First-principles data

We ran DFT-r2SCAN on Au3SrGe (P4/nmm) and found that its G is 23.3 GPa, its elastic modulus (E) is 63.8 GPa, its Poisson's coefficient ν is 0.37, its crystallographic density Dx is 11.3 g cm⁻³, its bulk modulus −V(∂P/∂V) is 77.3 GPa and its universal anisotropy index A^U is 1.2.